Computed values

scandium monosilicide(130) surface (#63) (outer planes as cut: Sc/Sc/Si/Si at depths of 0.0/0.4/0.8/2.1 Å, axes: 4.0 × 9.9 × 3.7 Å) was studied in RPBE//rev-vdW-DF2 (remark: not checked against measurements), where its surface energy σ (at mid-range chemical potentials) equals 1.75 J/m².